Simulation summary

With r2SCAN meta-GGA, we obtain for interstitial C at the Σ3 (111)[1-10] symmetric tilt grain boundary in CsCl-type NiAl (segregant areal density 3.52 nm^-2) a d_min(C-Ni) of 1.85 Å, a d_min(C-Al) of 2.03 Å, a Bader-analysis charge state of the carbon solute (negative = electrons gained) of -2.35 e and a grain boundary expansion relative to the clean boundary, measured along the boundary normal of 0.13 Å.